3-layer stack of BN in Ab Bc Ab stacking, stacking order: bottom → top, anions: uppercase / DFT-LDA (remark: not checked against measurements; the LDA lacks long-range dispersion) / interlayer binding energy per van der Waals gap: 10.31 meV Å⁻²